Simulation summary

optB88-vdW//rev-vdW-DF2 run on N2H4(ads) → NH2NH(ads) + H(ads) on Ru(10-15) with 2.2 nm⁻² of preadsorbed trimethylenemethane, 1.35 nm² cell, tmm: trimethylenemethane (remark: not checked against measurements; the layer rearranges into a lower form than its reference; the layer has a lower arrangement that the search missed; the search may have missed a lower arrangement of the layer) finished: reaction energy at infinite separation of the adsorbed species = -0.45 eV